Calculated properties

Task: estimate the rev-vdW-DF2 result for layer of I adatoms on the (100) surface of HfN with mixed Hf-N termination (A = 1.03 nm²) (remark: the program warned about an electronic state).
Answer: φ (coverage 7.8 nm⁻²) 4.92 eV and mean net charge per adsorbate from Bader analysis, coverage 7.8 per nm² -0.47 e

Q: What does RPBE on rescaled r2SCAN geometries give for a free-standing 0.88 nm thick (100) film of CoSi in P213 (16 atomic layers, both faces Co/Si-terminated and cut 0.87 Å above the next Co/Si layer) (remark: this method missed its lab check on elements' work functions)?
A: The workfunction ϕ is 4.46 eV.

Q: What does r2SCAN+rVV10 give for epitaxial Ta strained to the in-plane lattice of Ti(0001) (3 ML) (remark: the slab's magnetism may be an artefact)?
A: The vacuum level relative to the Fermi level is 5.03 eV, the closest film–substrate contact to Ti, first film layer is 2.93 angstrom, the top-layer spin magnetic moment per atom (Hirshfeld, absolute value) is 0.00 μB and the top-layer εd relative to EF is 1.20 eV.

Q: What does rev-vdW-DF2 give for a MeCp overlayer on Ru(0001) (A = 1.59 nm²)?
A: The φ (coverage 2.5 nm⁻²) is 3.59 eV, the mean net charge per adsorbate from Bader analysis, coverage 2.5 per nm² is -0.48 e, the φ (coverage 3.1 nm⁻²) is 3.70 eV, the mean net charge per adsorbate from Bader analysis, coverage 3.1 per nm² is -0.44 e, the φ (coverage 4.4 nm⁻²) is 3.53 eV and the mean net charge per adsorbate from Bader analysis, coverage 4.4 per nm² is -0.43 e.

Task: estimate the rev-vdW-DF2 result for a layer of adsorbed NH on silicon-terminated NbSi2 (10-12) (A = 1.53 nm²) (remark: the surface itself rearranges).
Answer: φ (coverage 2.0 nm⁻²) 4.44 eV, mean net charge per adsorbate from Bader analysis, coverage 2.0 per nm² -1.39 e, φ (coverage 3.9 nm⁻²) 3.92 eV, mean net charge per adsorbate from Bader analysis, coverage 3.9 per nm² -1.41 e, φ (coverage 5.9 nm⁻²) 3.59 eV and mean net charge per adsorbate from Bader analysis, coverage 5.9 per nm² -1.37 e

Task: estimate the r2SCAN+rVV10 result for epitaxial Ru strained to the in-plane lattice of Hf(0001) (3 ML) (remark: the slab's magnetism may be an artefact).
Answer: vacuum level relative to the Fermi level 4.44 eV, closest film–substrate contact to Hf, first film layer 2.63 angstrom, top-layer spin magnetic moment per atom (Hirshfeld, absolute value) 1.86 μB and top-layer εd relative to EF -1.33 eV

Q: What does RPBE//r2SCAN+rVV10 give for the clean Pt(111) surface after uptake of 22.5 H atoms/nm² (cell area 0.80 nm²) (remark: a rebuilt layer, which a real surface needn't reach; r2SCAN+rVV10 missed its lab check on level shifts; r2SCAN+rVV10's magnetism here may be an artefact)?
A: The vacuum level relative to the Fermi level is 4.71 eV and the Δφ vs. the unmodified surface is -0.79 eV.

Q: What does rev-vdW-DF2 give for N(CH3)2 adlayer/β-Mo2N(001) (Mo/N-terminated) (A = 1.08 nm²)?
A: The φ (coverage 6.5 nm⁻²) is 3.05 eV and the mean net charge per adsorbate from Bader analysis, coverage 6.5 per nm² is -0.47 e.

Task: estimate the r2SCAN+rVV10 result for pseudomorphic Co on Ta(110) (3 monolayers).
Answer: vacuum level relative to the Fermi level 4.21 eV, closest film–substrate contact to Ta, first film layer 2.56 angstrom, atoms-in-molecules (AIM) charge per atom of the first layer -0.33 e, top-layer spin magnetic moment per atom (Hirshfeld, absolute value) 2.13 μB and top-layer εd relative to EF -1.89 eV

Task: estimate the RPBE on rescaled r2SCAN geometries result for a free-standing 0.71 nm thick (100) film of CoSi2 in Fm-3m (5 atomic layers, both faces Si-terminated, with 7.1 O atoms/nm² adsorbed in an ordered layer on the top face) (remark: this method missed its lab check on elements' work functions).
Answer: electron work function W, mean of the top and bottom sides 4.98 eV

Task: estimate the r2SCAN+rVV10 result for pseudomorphic Ni on fcc Co(111) (1 monolayer).
Answer: vacuum level relative to the Fermi level 4.70 eV, closest film–substrate contact to Co, first film layer 2.44 angstrom, atoms-in-molecules (AIM) charge per atom of the first layer -0.09 e, top-layer spin magnetic moment per atom (Hirshfeld, absolute value) 0.82 μB and top-layer εd relative to EF -1.91 eV

Q: What does rev-vdW-DF2 give for CH-covered Si/Ti-terminated C54-TiSi2(131) (a < b < c setting) (A = 1.11 nm²)?
A: The φ (coverage 0.9 nm⁻²) is 4.27 eV, the mean net charge per adsorbate from Bader analysis, coverage 0.9 per nm² is -1.83 e, the φ (coverage 3.6 nm⁻²) is 4.05 eV, the mean net charge per adsorbate from Bader analysis, coverage 3.6 per nm² is -1.73 e, the φ (coverage 5.4 nm⁻²) is 4.04 eV and the mean net charge per adsorbate from Bader analysis, coverage 5.4 per nm² is -1.71 e.

Q: What does RPBE on rescaled r2SCAN geometries give for a free-standing 1.24 nm thick (111) film of Cu in Fm-3m (6 atomic layers) (remark: this method missed its lab check on elements' work functions)?
A: The workfunction ϕ is 4.58 eV.

Q: What does PBEsol on rescaled r2SCAN geometries give for an unsupported 1.14-nm-thick nanosheet with (100) faces, made of Rh in #225 (thickness: 6 atomic layers, adsorbate: N (ordered, top side only), coverage: 6.9 atoms/nm²) (remark: this method missed its lab check on elements' work functions)?
A: The electron work function W, mean of the top and bottom sides is 5.31 eV.

Task: estimate the rev-vdW-DF2 result for an adlayer of cod molecules on the (211) surface of iridium (1.82 nm² cell, cod: 1,5-cyclooctadiene) (remark: a forced packing, past saturation).
Answer: φ (coverage 3.8 nm⁻²) 4.06 eV and mean net charge per adsorbate from Bader analysis, coverage 3.8 per nm² -0.16 e

Task: estimate the r2SCAN result for an unsupported 0.63-nm-thick nanosheet with (110) faces, made of AlRu in #221 (3-layer slab) (remark: this method missed its lab check on elements' work functions).
Answer: workfunction ϕ 4.77 eV